DFT results

At the DFT (LDA) level, PdGa5 in I4/mcm, No. 140 (remark: doubtful) shows a density of electronic states g(E) within roughly 0.4 eV on either side of the Fermi level of 0.251 states/eV per atom.

According to DFT (LDA), the IrNiO4(001) surface in P2/c, No. 13 (5.0 Å film) (remark: doubtful: it includes the strain energy of another functional's geometry) has a surface energy per unit area of 1.68 J/m2.

According to DFT-PBEsol, a neutral vacancy on the As sublattice (site 1 of 2) in Ga5As4Sb in I-4m2, No. 119 (30-atom cell) has a calculated E_LUMO − E_HOMO of 0.000 eV.

At the GAM level, Sn on the Sb site (site 2 of 5) in In4Ga4As3Sb5 in Pmm2, No. 25 (1 in 10) (remark: doubtful: it includes the strain energy of another functional's geometry) shows a substitutional energy of 0.73 eV.

At the DFT (LDA) level, CaLaAgTe3 in P21/m (remark: doubtful: it includes the strain energy of another functional's geometry) shows a formation energy of -1.26 eV per atom.

According to DFT (r2SCAN), the Cd3Se2Te(010) surface in Imm2, No. 44 (6.6 Å film) has an electron affinity χ of 3.89 eV.

According to DFT (LDA), the Fe4CoGa2(0001) surface in R-3m, No. 166 (5.8 Å film) has a calculated bandgap of 0.00 eV.

At the HISS level, the Zr4AlAs(101) surface in P4/mcc, No. 124 (4.2 Å film) shows a density of electronic states g(E) within roughly 0.2 eV on either side of the Fermi level of 0.747 states/eV per atom.